Calculated properties

## (Y₀.₉₃₇₅Sb₀.₀₆₂₅)₂O₃ (No. 206), chemically disordered alloy
r2SCAN meta-GGA results
heat of formation: -3.69 eV per atom

## CaNiCoGe₂ (No. 139), chemically disordered alloy
r2SCAN meta-GGA results
heat of formation: -0.47 eV per atom

## Sn₀.₆₃Hf₀.₃₇Se₂ (No. 164), chemically disordered alloy
r2SCAN+rVV10 results
heat of formation: -0.81 eV per atom

## Sn₀.₇₃₈Ti₀.₂₆₂O₂ (No. 136), chemically disordered alloy
r2SCAN meta-GGA results
heat of formation: -2.23 eV per atom

## Zn₃BeS₄ (No. 121)
r2SCAN meta-GGA results
heat of formation: -1.03 eV per atom

## YGe0.5Co0.5 (Cmcm), random alloy
r2SCAN meta-GGA results
heat of formation: -0.51 eV per atom

## Ca(Cr₀.₂₅Al₀.₇₅)₂O₄ (No. 62), chemically disordered alloy
r2SCAN+U results
heat of formation: -3.21 eV per atom

## Y₀.₅Sn₀.₅MgCu₄ (No. 216), chemically disordered alloy
r2SCAN meta-GGA results
heat of formation: -0.15 eV per atom

## BaSr₂Pt (No. 63)
r2SCAN+rVV10 results
heat of formation: -0.50 eV per atom

## AlSb0.745P0.255 (F-43m), random alloy
r2SCAN+rVV10 results
heat of formation: -0.32 eV per atom

## Nb₃SeI₃Br₃Cl (No. 156)
r2SCAN+rVV10 results
heat of formation: -1.02 eV per atom

## Pt₀.₂₅Ni₀.₇₅Te₂ (No. 164), chemically disordered alloy
r2SCAN+rVV10 results
heat of formation: -0.28 eV per atom

## (Sc₀.₉₃₇₅Al₀.₀₆₂₅)₂Te₃ (No. 70), chemically disordered alloy
r2SCAN+rVV10 results
heat of formation: -1.37 eV per atom

## zinc bis(trifluoromethanesulfonyl)imide (ZnC₄N₂S₄O₈F₁₂) (No. 14)
r2SCAN+rVV10 results
heat of formation: -1.33 eV per atom

## CaAu₀.₅Cu₀.₅In₂ (No. 63), chemically disordered alloy
r2SCAN meta-GGA results
heat of formation: -0.52 eV per atom

## Rh₃Bi₂Te₂ (No. 12)
r2SCAN+rVV10 results
heat of formation: -0.29 eV per atom

## Zr₀.₆₂₅Ce₀.₃₇₅O₂ (No. 137), chemically disordered alloy
r2SCAN meta-GGA results
heat of formation: -3.68 eV per atom

## Cr₁.₅V₁.₅Ge (No. 223), chemically disordered alloy
r2SCAN meta-GGA results
heat of formation: -0.21 eV per atom

## Y0.5Sc1.5O3 (Ia-3), random alloy
r2SCAN meta-GGA results
heat of formation: -3.84 eV per atom

## Ti₄RuRh₃ (No. 123)
r2SCAN meta-GGA results
heat of formation: -0.79 eV per atom

## Y₀.₅Bi₀.₅VO₄ (No. 141), chemically disordered alloy
r2SCAN meta-GGA results
heat of formation: -2.70 eV per atom

## InPaI₆ (No. 12)
r2SCAN+rVV10 results
heat of formation: -0.91 eV per atom

## Zr3Ge0.25As0.75 (P42/n), random alloy
r2SCAN meta-GGA results
heat of formation: -0.78 eV per atom

## Bi₂O₂.₈₃₃S₀.₁₆₇ (No. 14), chemically disordered alloy
r2SCAN meta-GGA results
heat of formation: -1.21 eV per atom